Computed values

orthorhombic Ca3MgTe4 in Cmmm, orthorhombic / r2SCAN+rVV10, harmonic / r2SCAN+vdW rms vibrational amplitude of Te per Cartesian direction at 298 K: 0.1016 angstrom